{"compound": "Hf_Mo near the interface of monolayer MoS₂ capped with amorphous HfO₂", "system": "3.0 Å from interface 2 on the monolayer MoS₂ side, 6-fold S-coordinated site", "method": "HSE06+D3(BJ)", "remark": "one site in one model; a broken-symmetry spin state", "vertical transition level εv(0 → -1) above the monolayer MoS₂ valence band maximum [eV]": 0.85, "E(q = -1, geometry of q = 0) − E(q = -1, relaxed geometry) [eV]": 0.18, "vertical transition level εv(-1 → 0) above the monolayer MoS₂ valence band maximum [eV]": 0.52, "E(q = 0, geometry of q = -1) − E(q = 0, relaxed geometry) [eV]": 0.15, "total mass-weighted displacement, 0/-1 [amu^½ Å]": 1.1}